compound & space group & case & theory & result \\
\hline
monoclinic Al$_8$C$_3$Si$_3$ & Cm, no. 8 & +2% biaxial strain in the (001) plane, other dimensions held & DFT (PBE) & mean nearest-neighbour distance 2.175 Å; smallest first-neighbour distance of carbon 1.970 Å; longest C–neighbour distance in the first coordination sphere 2.194 Å \\
tetragonal GaSc$_2$N$_3$ & I4/mmm, no. 139 & on the lattice of Sc2InN3 & DFT (PBE) & mean nearest-neighbour distance 2.248 Å; Ga-site bond length averaged over the 6 nearest neighbours 2.279 Å \\
anatase-type ZrO$_2$ & - & on the lattice of SnO2 & DFT (PBEsol) & mean nearest-neighbour distance 2.058 Å; Zr-site bond length averaged over the 6 nearest neighbours 2.076 Å \\
orthorhombic WTaN$_2$ & Pmm2, no. 25 & +1% biaxial strain in the (010) plane, other dimensions held & DFT (PBEsol) & mean nearest-neighbour distance 2.209 Å; smallest first-neighbour distance of tungsten 2.203 Å; longest W–neighbour distance in the first coordination sphere 2.219 Å \\
monoclinic Ag$_2$H$_2$PCl & Pm, no. 6 & +1% biaxial strain in the (100) plane, other dimensions held & PBE+D3(BJ) & mean nearest-neighbour distance 1.680 Å; smallest first-neighbour distance of chlorine 1.397 Å; longest Cl–neighbour distance in the first coordination sphere 1.397 Å \\
ordered Hf$_{0.5}$Zr$_{0.5}$SSe & - & nanosheet, +1% biaxial strain in its plane & DFT (PBEsol) & mean nearest-neighbour distance 2.578 Å; distance between the outermost atomic planes 3.179 Å; smallest first-neighbour distance of zirconium 2.542 Å; longest Zr–neighbour distance in the first coordination sphere 2.692 Å \\
cubic ordered NaBr$_{0.75}$Cl$_{0.25}$ & Pm$\bar{3}$m, no. 221 & +2% biaxial strain in the (001) plane, other dimensions held & r2SCAN meta-GGA & mean nearest-neighbour distance 2.927 Å; smallest first-neighbour distance of chlorine 2.927 Å; longest Cl–neighbour distance in the first coordination sphere 2.986 Å \\
BiSb5Se9 & - & sheet, +0.8% uniaxial strain in its plane, at right angles to a shortest lattice vector & DFT (PBEsol) & mean nearest-neighbour distance 2.818 Å; distance between the outermost atomic planes 6.846 Å; smallest first-neighbour distance of selenium 2.754 Å; longest Se–neighbour distance in the first coordination sphere 3.003 Å; in-plane transverse strain -0.220 % \\
monoclinic ordered ScGa$_{0.5}$Al$_{0.5}$O$_3$ & Cm, no. 8 & +3.6% biaxial strain in the (100) plane, other dimensions held & DFT (PBEsol) & mean nearest-neighbour distance 1.924 Å; smallest first-neighbour distance of oxygen 1.792 Å; longest O–neighbour distance in the first coordination sphere 2.237 Å \\
triclinic InScSiGeO$_7$ & P1, no. 1 & +2.4% biaxial strain in the (001) plane, other dimensions held & DFT (PBEsol) & mean nearest-neighbour distance 1.776 Å; smallest first-neighbour distance of indium 2.101 Å; longest In–neighbour distance in the first coordination sphere 2.362 Å \\
VCl3 & - & sheet, +4.5% biaxial strain in its plane & DFT (PBEsol) & mean nearest-neighbour distance 2.362 Å; distance between the outermost atomic planes 2.681 Å; smallest first-neighbour distance of chlorine 2.362 Å; longest Cl–neighbour distance in the first coordination sphere 2.362 Å \\
GaAs & - & on the lattice of GaP & DFT (PBE) & mean nearest-neighbour distance 2.384 Å; As-site bond length averaged over the 4 nearest neighbours 2.384 Å \\